Computed values

reaction Mo((CH3)3CN)2Cl2* → Mo((CH3)3CN)Cl2* + (CH3)3CN* on Mo(110) precovered with 2.3 (CH3)3CN per nm², simulation cell of 1.75 nm² in the surface plane by rev-vdW-DF2 (remark: the barrier may be too high, as the path starts above the reactants' lowest state) => dTS(Mo-N), breaking bond 2.81 Å, magnitude of the imaginary frequency at the transition state in the rigid-slab approximation 108 cm-1, net Bader charge of the adsorbate at the transition state -2.50 e, ZPVE correction to the forward barrier height -0.04 eV